Simulation summary

formula  case  theory  remark  vertical IE [eV]  adiabatic ionization potential [eV]  adiabatic electron affinity EA_ad [eV]  vertical detachment energy of the anion [eV]
gaseous MoCp(OMe)2  name: (cyclopentadienyl)dimethoxomolybdenum  r²SCAN-D4//ωB97X-D3(BJ)  not checked against measurements  5.91  5.70  0.75  0.95